First-principles data

Task: estimate the PBEsol result for Ag₂Ga₂SSe₃ (C2).
Answer: theoretical band gap 0.5 eV

Q: What does HSE06 give for Y2ScRh3Ni3In3 (Imm2) (+0.5% biaxial strain in the (010) plane)?
A: The theoretical band gap is 0.0 eV.

Q: What does r2SCAN give for Ti2HfBi (P4/mmm) (on the lattice of Ti2TaBi)?
A: The theoretical band gap is 0.0 eV.

Q: What does r2SCAN+D3(BJ) give for InS (R-3m) (+3% shear strain between [11-20] and [0001])?
A: The theoretical band gap is 1.2 eV.
Experiment gives unstrained InS (orthorhombic, Pnnm) a band gap of 2.07 eV (4.2 K).